DFT results

[DFT (PBE)] Li4H3O3Cl (P21/m): average distance between Cl and its 7 nearest neighbours = 2.525 Å